Calculated properties

DFT (PBE) run on tetragonal Ga3LaPd (I-4m2, No. 119) finished: density of states within about 0.2 eV of the Fermi level = 0.401 states/eV per atom